Calculated properties

- oxygen vacancy near the a-Al<sub>2</sub>O<sub>3</sub>/β-Ga<sub>2</sub>O<sub>3</sub>(-201) interface, 0.7 Å from interface 2 in a-Al<sub>2</sub>O<sub>3</sub>, coordinated by 2 Al and 2 Ga: r²SCAN (remark: one site in one model; shallow levels aren't counted; a lower structure may be missing) stable charge with the Fermi level at the VBM of β-Ga2O3 2 e, stable charge with the Fermi level at the CBM of β-Ga2O3 0.00 e